First-principles data

dissociative attachment process e + TeO3 → O⁻ + TeO2 in the gas phase by r²SCAN-D4//ωB97X-D3(BJ) (remark: not checked against measurements) => thermodynamic energy threshold E_thr at 0 K 0.51 eV
gas-phase ion-pair formation e⁻ + nPrCHO → CH3CH2CHCHO⁺ (rearranged) + H⁻ + e⁻, parent molecule: butanal by CCSD(T)//ωB97X-D3(BJ) (remark: not checked against measurements) => thermodynamic energy threshold E_thr at 0 K 10.01 eV
gas-phase ion-pair formation e⁻ + SiMe3(tBu) → SiMe3⁻ + tBu⁺ + e⁻ by B2GP-PLYP-D3(BJ)//ωB97X-D3(BJ) (remark: not checked against measurements) => thermodynamic energy threshold E_thr at 0 K 9.41 eV
the gas-phase ion-pair formation e⁻ + AlH3(NEtMe2) → AlH3⁻ + NEtMe2⁺ + e⁻ by B2GP-PLYP-D3(BJ)//ωB97X-D3(BJ) (remark: not checked against measurements) => thermodynamic energy threshold E_thr at 0 K 8.64 eV
gas-phase dissociative ionization e⁻ + Mo(EtCp)H2 → MoH2⁺ (rearranged) + EtCp + 2 e⁻ by ωB97M-V//ωB97X-D3(BJ) (remark: not checked against measurements) => thermodynamic energy threshold E_thr at 0 K 10.49 eV
gas-phase ionizing electron–MnO3Cl collision yielding Cl + MnO3⁺ + 2e with the ion in a rearranged structure by r²SCAN-D4//ωB97X-D3(BJ) (remark: not checked against measurements; the double hybrid and the other functionals disagree) => thermodynamic energy threshold E_thr at 0 K 14.19 eV
gas-phase dissociative electron attachment e⁻ + AlMe3(OMe2) → AlMe3⁻ + Me2O by ωB97M-V//ωB97X-D3(BJ) (remark: not checked against measurements) => thermodynamic energy threshold E_thr at 0 K 1.03 eV
polar dissociation of an isolated CCl2Br2 molecule to CClBr2⁺ and Cl⁻ by electron impact by PBE0-D3(BJ)//ωB97X-D3(BJ) (remark: not checked against measurements) => thermodynamic energy threshold E_thr at 0 K 7.17 eV
the gas-phase dissociative ionization e⁻ + SiF2BrI → SiF2I⁺ + Br + 2 e⁻ by B2GP-PLYP-D3(BJ)//ωB97X-D3(BJ) (remark: not checked against measurements) => thermodynamic energy threshold E_thr at 0 K 12.04 eV
the gas-phase ion-pair formation e⁻ + Zn(OiPr)2 → Zn(OiPr)⁻ + OiPr⁺ (rearranged) + e⁻ by B2GP-PLYP-D3(BJ)//ωB97X-D3(BJ) (remark: not checked against measurements) => thermodynamic energy threshold E_thr at 0 K 7.63 eV
gas-phase ion-pair formation e⁻ + Zn(OMe)2 → Zn(OMe)⁻ + OCH3⁺ (rearranged) + e⁻ by PBE0-D3(BJ)//ωB97X-D3(BJ) (remark: not checked against measurements) => thermodynamic energy threshold E_thr at 0 K 9.06 eV
dissociative ionization of gaseous SiOFBr into SiFBr + O⁺ + 2 e⁻ by electron impact by PBE0-D3(BJ)//ωB97X-D3(BJ) (remark: not checked against measurements) => thermodynamic energy threshold E_thr at 0 K 19.10 eV